DFT results

monoclinic ZrO2 [P21/c], Ga on Zr's site, net spin 2 μB at charge +1 and 1 μB at charge 0, in a metastable form at charge 0 | HSE (remark: the same atoms are lower as another defect; such energies were too low in their lab check) | vertical transition energy for radiative electron capture, initial charge state +1 3.25 eV
hydroxylated α-cristobalite SiO₂(101) (single silanols, 4.9 OH/nm²), band of the symmetric C-H stretch of CH3 bonded to Si (3 modes per cell) at the reacting site before the step O-SiMe3* + AlCl3 → O-AlCl2* + SiMe3Cl (earlier: SiMe3(NMe2) binds at O-H and loses NMe2 as HNMe2), 1.6 nm² per periodic cell | rev-vdW-DF2 (remark: not checked against measurements) | infrared intensity per cell for polarization perpendicular to the surface 2.5 km/mol
Zn interstitial in a-Na₂Si₂O₅, averaged over the lowest-energy site in each cell | r2SCAN+rVV10 on r2SCAN geometries (remark: not checked against measurements; a learned potential made the glass) | charge-state transition level (2+/0) referenced to the VBM 2.74 eV
AlCp adsorbed on Al/Cu-terminated θ-CuAl2(101) | rev-vdW-DF2 | closest Al(ads)–Cu(surf) contact 2.53 Å | nearest-neighbor distance from adsorbate Al to surface Al 2.86 Å | r_max(Al–C), adsorbate-internal bonds 2.34 Å | largest C-C bond length inside the adsorbate 1.43 Å
reactant complex of the gas-phase ligand exchange MgCp2 + AlCl3 → MgCpCl + AlCpCl2, total electron spin 0 | ωB97X-D3(BJ) | entropy minus the summed entropies of the isolated reactants, all at 1 bar and 298 K -156.5 J/(mol K) | total Hirshfeld charge of the reactant 1 fragment 0.36 e
one S atom on free-standing monolayer 1H-MoS2 with O in place of one S of the upper face, at the saddle point for passage through the sheet | r2SCAN+rVV10 (remark: bonds of the sheet break open; the guest pulls one of the sheet's atoms from its place; changing places with one of the sheet's atoms may be far easier; within the noise) | 3rd highest harmonic vibrational frequency of the guest (sheet fixed) 45 cm-1
SiH₂I₂* → SiHI₂* + H* on Si-terminated Mo₃Si(110) with 8.9 Si/nm² preadsorbed, slab cell with a surface area of 1.35 nm² | harmonic transition-state theory on optB88-vdW//rev-vdW-DF2 (remark: the same calculation in rev-vdW-DF2 missed its lab check on clean surfaces' barriers; DFT didn't follow the whole path) | log10 of the rate constant of the forward reaction in s⁻¹ at 200 °C 9.4 | log10 of the rate constant of the forward reaction in s⁻¹ at 300 °C 9.8 | log10 of the rate constant of the forward reaction in s⁻¹ at 400 °C 10.1 | reactive sticking coefficient at 300 °C (log10) -0.7
amorphous AlOF, ligand transfer F* + AlH(CH3)2 → H* + AlF(CH3)2, which hands H to a top Al atom (originally bonded to 4 F and 2 O), 1.39 nm² cell | HSE06-D3(BJ)//r2SCAN+rVV10 (remark: not checked against measurements; one site of one small amorphous model; the starting site has a lower form) | energy of the most strongly bound state found relative to the separated reactants -2.28 eV
In-Ga-Zn oxide (amorphous, 2:1:3 metal atomic ratio), O atom (neighbours In at 2.09 Å (which has 6 O), In at 2.13 Å (6 O), In at 2.28 Å (6 O), Zn at 2.32 Å (4 O)), non-defective cell, melt-quench realization 6, spectrum broadened by 1 eV, photon energies calibrated using the experimental ZnO peak | r2SCAN with half a core hole (remark: such values missed their lab check; a learned potential made the glass) | O K-edge absorption onset at a cross section of 0.25 Mb 531.11 eV | normalized first moment of the O K-edge XAS spectrum over 528–548 eV 538.10 eV | 1st peak energy in O K-XANES (of 2 peaks) 533.3 eV | energy position of oxygen K-edge XANES peak 2 of 2 537.7 eV
Bi interstitial in a-La₂O₃, defect charge +3, energetically preferred site of each cell, arithmetic mean over cells | r²SCAN (remark: a learned potential made the glass) | QB(Bi) 1.73 e | spin moment of the whole cell (N↑ − N↓) 0.0 μ_B
amorphous In-Ga-Zn oxide (In:Ga:Zn = 3:1:2), In atom (bonded to 6 O; 2.73 Å from the defect) at interstitial H (charge +1; as a hydroxyl; nearest metals In at 2.5 Å, Ga at 2.5 Å, In at 2.6 Å, In at 2.7 Å and Zn at 2.8 Å) | r²SCAN (remark: not checked against measurements; a learned potential made the glass; without the cell's charged background, about 0.2 eV higher per unit of positive charge; with the core hole its sign may differ) | initial-state indium 1s core-electron binding energy minus its mean value in the film without defects -0.30 eV | initial-state contribution to the In 1s binding energy shift, referenced to the same atom with no defect present -0.08 eV
(100)-oriented Si₀.₅Ge₀.₅ with a bare surface (tilted dimers, p(2×2) superstructure), N atom (bonded to H and 2 Si, and to Si of the surface) of intact adsorbed SiMe3(NHSiMe3), at a coverage of 0.82/nm² | r2SCAN ΔSCF on r2SCAN+rVV10 geometries (remark: its lab check passed, but had no case like this; one random arrangement of the alloy) | binding energy Eb of the nitrogen 1s level with respect to the vacuum level of the surface without adsorbates (calibrated to one measured line) 404.49 eV